- clean Ru(0001), reaction Ru(tmm)(CO)3 → Ru(tmm)(CO)2* + CO* (Ru(tmm)(CO)3 = tricarbonyl(trimethylenemethane)ruthenium) at a full inhibitor layer of (3-aminopropyl)triethoxysilane (bound by APTES → SiC9H22NO3* + ½ H2; 1.3 per nm²), 1.57 nm² cell: optB88-vdW//r2SCAN+rVV10 (remark: not checked against measurements; the inhibitors move aside, over an unknown barrier) reaction energy (from the separated reactants to the adsorbed products) -2.84 eV
- clean Mo(110), reaction [O]* + Mo(cht)(CO)3 → [O]Mo(cht)(CO)2* + CO (Mo(cht)(CO)3 = tricarbonyl(cycloheptatriene)molybdenum) at a full inhibitor layer of acetic acid (bound by AcOH → C2H3O* + O* + ½ H2; 3.9 per nm²), 1.54 nm² cell: optB88-vdW//r2SCAN+rVV10 (remark: not checked against measurements; a spectator ligand has slipped on or left its metal) reaction energy (from the separated reactants to the adsorbed products) -0.04 eV
- clean W(110), reaction [C6H5N]H* + SiH2(NEt2)2 → [C6H5N]SiH2(NEt2)* + HNEt2 (SiH2(NEt2)2 = bis(diethylamino)silane) at a full inhibitor layer of aniline (bound by aniline → C6H6N* + ½ H2; 2.7 per nm²), 1.48 nm² cell: rev-vdW-DF2//r2SCAN+rVV10 (remark: not checked against measurements) reaction energy (from the separated reactants to the adsorbed products) 0.10 eV
- (101) face of α-cristobalite (SiO₂) bearing 4.9 chlorine atoms per square nanometer, reaction Cl* + MoOCl4 → MoOCl5* (bound by one of its O in the place of that Cl), 1.63 nm² cell: ωB97M-V//r2SCAN+rVV10 (remark: not checked against measurements) reaction energy (from the separated reactants to the adsorbed products) 0.26 eV
- wz-CoO(0001) with 5.7 bridging OH nm⁻², as a model of the native oxide on cobalt, reaction MoCl5 → MoCl4* + Cl* at a full inhibitor layer of 3-hexyne (bound by hexyne + H* → C6H11*; 2.8 per nm²), less one molecule per cell,, 1.40 nm² cell: rev-vdW-DF2//r2SCAN+rVV10 (remark: not checked against measurements; a surface atom is drawn up, over an unknown barrier; this method nearly closes the oxide's gap) reaction energy (from the separated reactants to the adsorbed products) -2.93 eV
- a-Al₂O₃ slab with 7.2 surface OH per nm², reaction [C6H6N]* + WOCl4 → Cl* + [C6H6N]WOCl3 at a full inhibitor layer of aniline (bound by aniline + OH* → C6H6N* + H2O; 4.5 per nm²), less one molecule per cell,, 1.11 nm² cell: r2SCAN+rVV10 (remark: not checked against measurements; one patch of a glass that a learned potential made; the slab has a lower form) reaction energy (from the separated reactants to the separated products) -0.37 eV
- H-passivated Si(100)-2×1 with each dimer atom bonded to one H, reaction NiCp2 → NiC10H10* (in which the surface's Si-Si bond parts; NiCp2 = bis(cyclopentadienyl)nickel), 1.18 nm² cell: r2SCAN+rVV10 (remark: not checked against measurements) reaction energy (from the separated reactants to the adsorbed products) -0.82 eV
- bare TiN(100) surface, reaction EtI → C2H4I* + H* (by C-H scission, with the H going to the surface's N; EtI = iodoethane), 1.16 nm² cell: optB88-vdW//r2SCAN+rVV10 (remark: not checked against measurements) reaction energy (from the separated reactants to the adsorbed products) 0.23 eV